LAK predicts that monoclinic AlGa4Sb5 in Cm, no. 8 has a hole mass (harmonic mean over directions) of 0.100 m_e.
DFT-r2SCAN predicts that trigonal AlInPSb in P3m1, no. 156 has a transverse speed of sound in a polycrystal of 2.696 km/s and an elastic Debye temperature of 296.1 K.
HSE06+D3 gives orthorhombic CH3Cl in Cmc21, no. 36 (at a pressure of 6 GPa) a calculated band gap of 7.1 eV.
r2SCAN+rVV10 predicts that trigonal CrZr3Se8 in P-3m1, no. 164 has a density of 5.452 g/cm³, a mean distance to the nearest neighbour of 2.616 Å, a lattice constant a of 7.444 Å, a lattice constant c of 6.077 Å and a mean distance from the Zr site to its 6 nearest neighbours of 2.680 Å.
HSE06+BSE gives orthorhombic lithium orthotantalate in Pmn21, no. 31 (at a pressure of 2.5 GPa) a binding energy of the lowest direct exciton of 1.125 eV, an energy of the lowest bright exciton of 4.663 eV and a refractive index at 589 nm with excitons of 1.952.
PET-OMat-S (machine-learned potential) gives orthorhombic Cu2SiSe2Te in Imm2, no. 44 a bulk modulus of 59 GPa.
DFT-r2SCAN gives CsNa3S2 in P-4m2 a mean electron mass of 0.33 m_e.
PBEsol0 gives monoclinic GaSeBr7 in Pc, no. 7 (under uniaxial strain of +2% in the [100] direction, other dimensions fixed) a calculated band gap of 3.8 eV.